Simulation summary

| crystal | space group | theory | volume per atom [Å³/atom] |
|---|---|---|---|
| PbCdSeTe | R3m | PBEsol | 27.6 |